First-principles data

Zn5S4Se (space group R3m) by PBE → me* 0.15 m_0
PbSiC2 (space group R3m), -2% biaxial strain in the (0001) plane by PBE → me* 0.26 m_0
ilmenite-type MgSnO3 (space group R-3) by RPBE → me* 0.30 m_0
MgCdZn2O4 (space group Pm), +2% uniaxial strain along [001], other dimensions held by PBE+D3 → me* 0.16 m_0
Li2SbNbO6 (space group R-3) by PBE+U → me* 0.71 m_0
InSc2AlSe6 (space group R3) by PBEsol → me* 0.55 m_0
La4CuAlO8 (space group C2/m), -2.4% biaxial strain in the (010) plane by PBE+U (remark: doubtful) → me* 1.09 m_0
Mg2CdZnTe4 (space group P1) by PBE → me* 0.12 m_0
Ba3ZrTi2O9 (space group Pmm2), at 6 GPa by r²SCAN+rVV10 (remark: doubtful: the result may have an error that comes from the set-up or the analysis) → me* 1.00 m_0
demicheleite-(Br) (bismuth sulfobromide) by GLLB-SC → me* 0.47 m_0
antimony selenide (space group Pnma), +1.5% uniaxial strain along [010] by PBE+D3(BJ) (remark: doubtful) → me* 0.16 m_0 [experimental value: unstrained Sb2Se3 (Pnma): electron mass 2.2 m_e]
InGa2Sb3 (space group I-4m2) by r2SCAN (remark: doubtful: the gap is so narrow that the bands may be inverted) → me* 0.02 m_0
GeSi3O8 (space group C2/m), +0.5% biaxial strain in the (001) plane by PBE → me* 0.42 m_0
lead iodide, 2D sheet by PBE → me* 0.26 m_0
Mo2S3Se (space group P3m1), -1.5% biaxial strain in the (0001) plane by LDA → me* 0.50 m_0
enargite-type copper thiophosphate by r2SCAN (remark: doubtful) → me* 0.66 m_0